First-principles data

1. TaVB$_3$ (Cmcm), calcium dissolved at low concentration: r2SCAN Ca solution enthalpy 0.72 eV, E$_{sol}$(Ca) at the solubility limit 1.31 eV, relaxation volume of the Ca solute 4.5 Å³
2. Nb3C (Pmmn), dilute Ca solute: r2SCAN Ca solution enthalpy 2.22 eV, E$_{sol}$(Ca) at the solubility limit 2.22 eV, relaxation volume of the Ca solute 7.4 Å³